Calculated properties

At the r2SCAN+D3(BJ)-ATM level, CaSr₂Ra₃Se₃Te₃ [Cm] (remark: doubtful: it includes the strain energy of another functional's geometry) shows an alloy formation enthalpy from the R3m parent compounds RaSrSeTe and RaCaSeTe of 3.797 meV per atom.